Calculated properties

## cubic BaBiO3 [#225]
HSE06 hybrid DFT results
calculated band gap: 0.35 eV

## Ag3Zn7 [C2/m]
r2SCAN meta-GGA results
calculated band gap: 0.00 eV

## SrMn3Cr4O12 [#204]
HSE06 hybrid DFT results
calculated band gap: 0.00 eV

## Ca2ZnMnO5 [#36]
HSE06 hybrid DFT results
calculated band gap: 2.33 eV

## Sc6SeO12 [#148]
HSE06 hybrid DFT results
calculated band gap: 4.55 eV

## Ca8Pt2Ag [#8]
r2SCAN meta-GGA results
calculated band gap: 0.00 eV

## Ta3Se4 [C2/m]
HSE06 hybrid DFT results
calculated band gap: 0.00 eV

## BaAgIn2 [#63]
r2SCAN meta-GGA results
calculated band gap: 0.00 eV

## BaSr2Al6 [#191]
r2SCAN meta-GGA results
calculated band gap: 0.00 eV

## HfCrAl4 [#51]
r2SCAN meta-GGA results
calculated band gap: 0.00 eV

## LaFe2PN [#63]
r2SCAN meta-GGA results
calculated band gap: 0.00 eV

## CaRh6Sn3Si [#187]
r2SCAN meta-GGA results
calculated band gap: 0.00 eV